a-S50Sb40Te10 by r2SCAN+rVV10 (remark: a learned potential made the glass) -> vibrational specific heat (harmonic, T = 500 K) 0.314 J/g·K, vibrational specific heat (harmonic, T = 600 K) 0.317 J/g·K